With r²SCAN+rVV10, we obtain for AlSeCl7 (R3m) a heat of formation of -1.1 eV per atom.